Simulation summary

Within r²SCAN, N in an interstitial position (Nᵢ) in Ga₂La₅Rh in Pbam, #55 is found to have a binding energy E_b of one inserted N atom of 2.18 eV, a volume occupied by a single inserted N atom of 0.2 Å3 and a M_tot(host cell + one N atom) − M_tot(host cell) of 0.00 Bohr magnetons.
Within r²SCAN, a N interstitial (Nᵢ) in NTi₃Zn in Cmcm, #63 is found to have a binding energy E_b of one inserted N atom of 1.90 eV, a volume occupied by a single inserted N atom of 6.3 Å3 and a M_tot(host cell + one N atom) − M_tot(host cell) of 0.00 Bohr magnetons.
Within r²SCAN, a N interstitial (Nᵢ) in Hf₅N₅Zr in C2/m, #12 is found to have a binding energy E_b of one inserted N atom of 3.49 eV, a volume occupied by a single inserted N atom of 0.1 Å3 and a M_tot(host cell + one N atom) − M_tot(host cell) of 0.00 Bohr magnetons.
Within r²SCAN, interstitial N in Ti2V2C3 in C2/m is found to have a binding energy E_b of one inserted N atom of 2.06 eV, a volume occupied by a single inserted N atom of -1.0 Å3 and a M_tot(host cell + one N atom) − M_tot(host cell) of 0.00 Bohr magnetons.
N in an interstitial position (Nᵢ) in alpha-strontium metasilicate in C2/c, #15 was studied in r²SCAN (remark: with the framework broken), where its binding energy E_b of one inserted N atom equals -3.88 eV.
N in an interstitial position (Nᵢ) in Hf₃HgPd₁₂ in P4/mmm, #123 was studied in r²SCAN, where its binding energy E_b of one inserted N atom equals -1.26 eV, its volume occupied by a single inserted N atom equals 9.3 Å3 and its M_tot(host cell + one N atom) − M_tot(host cell) equals 0.00 Bohr magnetons.
N in an interstitial position (Nᵢ) in lutetium oxide in Ia3̄, #206 was studied in r²SCAN, where its binding energy E_b of one inserted N atom equals -4.04 eV, its volume occupied by a single inserted N atom equals 6.8 Å3 and its M_tot(host cell + one N atom) − M_tot(host cell) equals 1 Bohr magnetons.
Within r²SCAN, interstitial N in Hf3Zr2N4 in C2/m is found to have a binding energy E_b of one inserted N atom of 3.81 eV, a volume occupied by a single inserted N atom of -0.3 Å3 and a M_tot(host cell + one N atom) − M_tot(host cell) of 0.00 Bohr magnetons.